First-principles data

Q: What does HSE give for TiTa2W3 (space group P4/mmm)?
A: The DOS within ~0.4 eV of EF is 0.881 states/eV per atom.

Task: estimate the r²SCAN result for Sn3Ge3Si (space group Cm).
Answer: formation energy 0.07 eV/atom

Task: estimate the GGA-PBEsol result for silver(I) arsenate (space group R3c).
Answer: median optical transition energy 4.654 eV

Q: What does HISS give for S substituting for Cl in a sheet of WO2Cl2 (25% S) (remark: doubtful)?
A: The ionization energy is 8.46 eV.

Q: What does HSE12s+SOC give for BaCuBSe3 (space group C2/m)?
A: The effective mass of electrons is 0.45 m0.

Task: estimate the r²SCAN result for VTaC2 (space group P3).
Answer: DOS within ~0.4 eV of EF 0.444 states/eV per atom

Task: estimate the vdW-DF3-opt2 result for the (001) surface of V11Mo (space group Immm) (12.6 Å film) (remark: doubtful: it includes the strain energy of another functional's geometry).
Answer: surface energy 2.81 J/m^2

Task: estimate the HISS result for the (100) surface of CsBi2F7 (space group Cmmm) (3.6 Å film).
Answer: ionization energy 8.11 eV